Calculated properties

ordered Ba₀.₇₅Sr₀.₂₅ (Fm3̄m, #225); WC (remark: doubtful: it includes the strain energy of another functional's geometry); ΔH_mix from the Im3̄m end members Sr and Ba: 3.671 meV per atom